DFT results

Task: estimate the r2SCAN with HSE06 band edges result for interstitial Fe in alpha-Si3N4 in P31c (remark: further charges may be stable).
Answer: number of unpaired spins in charge state +2 4, number of unpaired spins in charge state +1 3, number of unpaired spins in charge state -2 0.00 and number of unpaired spins in charge state -4 0.00